[transition-state theory on optB88-vdW//r2SCAN+rVV10 (no better than guessing on published processes)] bare Cu(111) versus methylated amorphous SiO2 (a model of SiOCH), with 2.8 Si-CH3 and 1.4 OH per nm², initial uptake of RuO4 after the inhibitor butylphosphonic acid (100 Pa; a layer with a one-molecule gap in each cell wherever it stays, which leaves SiOCH with none), precursor at 10 Pa (remark: r2SCAN+rVV10 missed its lab check on sticking probabilities; first steps on ideal surfaces, not a film's selectivity; one patch of a glass that a learned potential made; the limits are for a further step that takes 1 s or no time; the slab may have a lower form; this approach missed its lab check on selectivity; uptake on Cu(111) is rough; uptake on SiOCH may be too low): lower limit of log10 of the uptake-rate ratio Cu(111)/SiOCH at 350 °C = 3.3, upper limit of the log10 uptake-rate ratio Cu(111)/SiOCH at 350 °C = 5.5